First-principles data

Zr2IrCo3 [R-3m], neutral Zr-site vacancy, 24-atom cell; EV93; electronic density of states near the Fermi level (within about 0.4 eV) 1.162 states/eV per atom; near-EF spin polarization -30.61 %; total spin moment ms of the cell 10.41 μ_B; largest atomic spin magnetic moment 1.160 μ_B